Within DFT-r2SCAN, wurtzite aluminum nitride (#186) is found to have a calculated minimum direct band gap of 4.880 eV. When it is measured, the band gap is 6.0 eV (hexagonal).